[optB88-vdW//rev-vdW-DF2] CH3 adsorbed on Si-terminated NbSi2(10-12) precovered with 7.8 CH3O per nm², 1.53 nm² cell (remark: the same calculation in rev-vdW-DF2 missed its lab check on clean surfaces; the surface itself rearranges; the layer rearranges into a higher form than its reference, and a lower one may exist): Ead (negative = bound) = -1.73 eV, change in adsorption energy relative to the clean surface (positive = weaker binding) = 0.75 eV
[PBEsol on HSE06 geometries] HfZrO4 (space group Pc, no. 7), vacancy-Si pair (VO–SiHf), polar orthorhombic phase, Hf and Zr in alternate (001) planes, charge +1, spin 1/2, on the O site with 2 Hf and 2 Zr at a mean 2.19 Å, about C1 symmetry, nucleus: Zr with 6 O at 2.06 to 2.27 Å, 3.4 Å from the atom with the most spin (remark: hardly checked against measurements for such a metal; this charge is never the stable one; much of the isotropic part may be the PAW potential's error; the isotropic part is numerically unsure by about 3 MHz; the orbital term is left out, and may be large; the isotropic part lacks core polarization): isotropic component of the ⁹¹Zr hyperfine tensor = -4.49 MHz